DFT results

Ba2AuCu (#160) (+1.2% uniaxial deformation along [1-100]) was studied in HSEsol, where its electronic density of states near the Fermi level (within about 0.2 eV) equals 0.504 states/eV per atom, its mean carrier speed at the Fermi energy equals 3.777 10⁵ m/s, its strain-induced change in total energy equals 0.611 meV per atom and its uniaxial tensile stress (negative in compression) equals 0.449 GPa. Within r²SCAN+SOC, Ca2CdAl7 (P4mm) is found to have an electronic density of states near the Fermi level (within about 0.2 eV) of 0.201 states/eV per atom. Within WC, TiNbMoCu (#216) (under biaxial strain of -1% in the (001) plane) is found to have an electronic density of states near the Fermi level (within about 0.2 eV) of 0.998 states/eV per atom and a mean carrier speed at the Fermi energy of 3.337 10⁵ m/s. Zr4AsC2S (#187) was studied in HSEsol, where its electronic density of states near the Fermi level (within about 0.2 eV) equals 0.325 states/eV per atom. Within DFT (PBEsol), PbWF6 (R-3) is found to have an electronic density of states near the Fermi level (within about 0.2 eV) of 1.794 states/eV per atom. Within DFT-LDA, Al4BSb5 (#160) is found to have an electronic density of states near the Fermi level (within about 0.2 eV) of 0.033 states/eV per atom. Within r²SCAN+SOC, WNi4 (I4/m) is found to have an electronic density of states near the Fermi level (within about 0.2 eV) of 0.865 states/eV per atom. Within DFT (PBEsol), La2Ru2Zn (Immm) is found to have an electronic density of states near the Fermi level (within about 0.2 eV) of 0.602 states/eV per atom. Within MS-PBEl, CdPtSn (#216) is found to have an electronic density of states near the Fermi level (within about 0.2 eV) of 0.394 states/eV per atom and a mean carrier speed at the Fermi energy of 10.71 10⁵ m/s. Within hybrid DFT (HSE06), PdInSb (#156) is found to have an electronic density of states near the Fermi level (within about 0.2 eV) of 0.331 states/eV per atom and a mean carrier speed at the Fermi energy of 10.61 10⁵ m/s. Within hybrid DFT (HSE06), BaIrGe (#129) (+3% biaxial (001) strain at constant perpendicular cell length) is found to have an electronic density of states near the Fermi level (within about 0.2 eV) of 0.611 states/eV per atom, a strain-induced change in total energy of 23.19 meV per atom and an average in-plane stress (tensile positive) of 3.958 GPa. CrGa (#63) was studied in DFT-LDA, where its electronic density of states near the Fermi level (within about 0.2 eV) equals 1.154 states/eV per atom, its mean carrier speed at the Fermi energy equals 2.093 10⁵ m/s, its spin polarization around the Fermi energy equals 25.26 % and its largest single-site spin moment (m_max) equals 0.557 μ_B.